Computed values

Formula, Space group, Case, Method, Remark, CBM depth below vacuum [eV]
NaAg2Cl3 (001), I4/mmm, 16.4 Å thick film, r2SCAN-L, -, 3.98
In4PAs3 (100), Pmn2_1, 8.5 Å thick film, r²SCAN, -, 3.94
Tl2Se5, -, "(010) film, about 12 Å thick, with Te for the outermost Se", GGA-PBEsol, -, 4.41
TiSn4S8Se2, C2/m, "atomically thin sheet, 1-layer-thick film", TM, -, 5.69
Ba2AuP (11-20), R-3m, 18.5 Å thick film, mBEEF, -, 2.58
BaCo2F6 (11-20), P-31m, 10.6 Å thick film, r2SCAN+rVV10, -, 3.46
AcHO2 (100), P2_1, 12.7 Å thick film, r²SCAN, -, 1.05
HfSHBr, -, sheet, TASK, doubtful, 3.79
Ge2STe, Pmc2_1, "atomically thin sheet, 2 layers thick", r2SCAN+rVV10, doubtful, 3.50
K2PdS2 (010), Cmc2_1, 22.9 Å thick film, r2SCAN+SOC, -, 2.77
BaSn2Te3 (010), P-1, 14.0 Å thick film, r²SCAN, -, 4.47
CsYHgSe3 (110), Cmcm, 12.2 Å thick film, MS0, -, 2.87
Ga3Al2P4Sb (010), Cm, 5.9 Å thick film, GGA-PBEsol, -, 5.09
HfSn2S3Se3, -, "Pb-for-Sn substitution (next to 4 S and 2 Se) in a sheet, Pb doping level: 10%", LDA, -, 5.96
CsYSnCl6, P312, "(11-20) surface, 14.3 Å film", MGGAC, -, 2.42
Cd3HgS2Te2, P3m1, "(11-20) surface, 8.7 Å film", GGA-PBEsol, -, 4.11